{"compound": "tetragonal Ag4 Au5 Pt1(101) surface", "space_group": "P4/mmm", "system": "11.3 Å film", "method": "LDA", "work function [eV]": 5.0}
{"compound": "V5Au", "space_group": "Cmmm", "method": "HSE06", "density of states within about 0.4 eV of the Fermi level [states/eV per atom]": 0.618}